Computed values

PBEsol+DMFT gives CuBrCl in P21/m (on the lattice of AgBrCl) a largest paramagnetic-state d-shell local moment at long times of 0.030 Bohr magnetons, a max. d-shell μ$_{inst}$ of 0.313 Bohr magnetons and a mass enhancement m*/m of 1.004.

PBEsol+DMFT predicts that Bi1 Fe1 O6 Pb1 Sr1 in F$\bar{4}$3m (remark: not the ground state; doubtful: the result may owe much to the strain of another method's geometry) has a largest paramagnetic-state d-shell local moment at long times of 3.310 Bohr magnetons and a max. d-shell μ$_{inst}$ of 3.520 Bohr magnetons.

PBEsol+DMFT gives S2 Te2 V1 W1 in P3m1 a largest paramagnetic-state d-shell local moment at long times of 0.656 Bohr magnetons, a max. d-shell μ$_{inst}$ of 1.929 Bohr magnetons and a mass enhancement m*/m of 1.594.

PBEsol+DMFT gives Ca1 Mn1 P2 Rh1 in I$\bar{4}$m2 a largest paramagnetic-state d-shell local moment at long times of 0.418 Bohr magnetons, a max. d-shell μ$_{inst}$ of 1.971 Bohr magnetons and a mass enhancement m*/m of 1.357.

PBEsol+DMFT predicts that Ga1 Si1 Ti1 in Cmcm (+1.6% [010] uniaxial strain) has a largest paramagnetic-state d-shell local moment at long times of 0.111 Bohr magnetons, a max. d-shell μ$_{inst}$ of 1.637 Bohr magnetons and a mass enhancement m*/m of 1.128.

PBEsol+DMFT gives Co4 Ir2 Ni3 in C2/m a largest paramagnetic-state d-shell local moment at long times of 0.602 Bohr magnetons, a max. d-shell μ$_{inst}$ of 1.599 Bohr magnetons and a mass enhancement m*/m of 1.853.

PBEsol+DMFT predicts that Ag1 Co1 Sn4 in P4/mmm (lattice parameters set to CoCuSn$_{4}$ values) has a largest paramagnetic-state d-shell local moment at long times of 0.151 Bohr magnetons, a max. d-shell μ$_{inst}$ of 1.337 Bohr magnetons and a mass enhancement m*/m of 1.188.

PBEsol+DMFT gives C1 Nb2 Sb1 in R$\bar{3}$m a largest paramagnetic-state d-shell local moment at long times of 0.107 Bohr magnetons, a max. d-shell μ$_{inst}$ of 1.701 Bohr magnetons and a mass enhancement m*/m of 1.078.

PBEsol+DMFT gives Cu1 Rh1 in R$\bar{3}$m (lattice parameters set to PtCu values) a largest paramagnetic-state d-shell local moment at long times of 0.212 Bohr magnetons, a max. d-shell μ$_{inst}$ of 1.265 Bohr magnetons and a mass enhancement m*/m of 1.259.

PBEsol+DMFT gives Co5NiAl2 in I4/mmm a largest paramagnetic-state d-shell local moment at long times of 0.729 Bohr magnetons, a max. d-shell μ$_{inst}$ of 1.553 Bohr magnetons and a mass enhancement m*/m of 2.171.

PBEsol+DMFT gives Pd3 Se4 V1 in P$\bar{4}$3m a largest paramagnetic-state d-shell local moment at long times of 0.204 Bohr magnetons, a max. d-shell μ$_{inst}$ of 1.816 Bohr magnetons and a mass enhancement m*/m of 1.129.

PBEsol+DMFT gives O4 Sn1 Ti1 in I4$_{1}$/amd (lattice parameters set to HfSnO$_{4}$ values) a largest paramagnetic-state d-shell local moment at long times of 0.000 Bohr magnetons and a max. d-shell μ$_{inst}$ of 1.207 Bohr magnetons.

PBEsol+DMFT predicts that Nb3CrC4 in Pm-3m (+1% biaxial strain in the (001) plane) has a largest paramagnetic-state d-shell local moment at long times of 1.794 Bohr magnetons and a max. d-shell μ$_{inst}$ of 2.520 Bohr magnetons.

PBEsol+DMFT predicts that C1 Co1 Y2 Zn1 in P4/mmm has a largest paramagnetic-state d-shell local moment at long times of 0.169 Bohr magnetons, a max. d-shell μ$_{inst}$ of 1.482 Bohr magnetons and a mass enhancement m*/m of 1.143.

PBEsol+DMFT predicts that Co1 Hf1 Pt2 in P4/mmm has a largest paramagnetic-state d-shell local moment at long times of 0.609 Bohr magnetons, a max. d-shell μ$_{inst}$ of 1.523 Bohr magnetons and a mass enhancement m*/m of 1.776.

PBEsol+DMFT predicts that Al1 Mn1 Nb1 in P6$_{3}$/mmc has a largest paramagnetic-state d-shell local moment at long times of 2.398 Bohr magnetons and a max. d-shell μ$_{inst}$ of 2.918 Bohr magnetons.

PBEsol+DMFT gives As2 Cr3 O2 Sr2 in I$\bar{4}$m2 (-2% (001) biaxial strain) a largest paramagnetic-state d-shell local moment at long times of 3.678 Bohr magnetons and a max. d-shell μ$_{inst}$ of 3.779 Bohr magnetons.

PBEsol+DMFT predicts that As2 Co1 Cu1 Pd2 in P$\bar{4}$m2 has a largest paramagnetic-state d-shell local moment at long times of 0.306 Bohr magnetons, a max. d-shell μ$_{inst}$ of 1.435 Bohr magnetons and a mass enhancement m*/m of 1.274.

PBEsol+DMFT predicts that Ir5 Ni1 in P4/mmm (-2% (110) biaxial strain) has a largest paramagnetic-state d-shell local moment at long times of 0.120 Bohr magnetons, a max. d-shell μ$_{inst}$ of 1.060 Bohr magnetons and a mass enhancement m*/m of 1.092.

PBEsol+DMFT gives Rh (metallic rhodium) in P6$_{3}$/mmc (+2% (0001) biaxial strain) a largest paramagnetic-state d-shell local moment at long times of 0.161 Bohr magnetons, a max. d-shell μ$_{inst}$ of 1.337 Bohr magnetons and a mass enhancement m*/m of 1.251.

PBEsol+DMFT gives Al9 Cu1 Mo1 W1 in P312 a largest paramagnetic-state d-shell local moment at long times of 0.379 Bohr magnetons, a max. d-shell μ$_{inst}$ of 1.782 Bohr magnetons and a mass enhancement m*/m of 1.129.

PBEsol+DMFT predicts that Nb1 S4 Sc1 in P2/c has a largest paramagnetic-state d-shell local moment at long times of 0.000 Bohr magnetons and a max. d-shell μ$_{inst}$ of 1.619 Bohr magnetons.

PBEsol+DMFT gives Cu1 Ga2 Ti1 in C2/m a largest paramagnetic-state d-shell local moment at long times of 0.161 Bohr magnetons, a max. d-shell μ$_{inst}$ of 1.654 Bohr magnetons and a mass enhancement m*/m of 1.141.

PBEsol+DMFT predicts that VGe2 in P6222 has a largest paramagnetic-state d-shell local moment at long times of 0.321 Bohr magnetons, a max. d-shell μ$_{inst}$ of 1.909 Bohr magnetons and a mass enhancement m*/m of 1.306.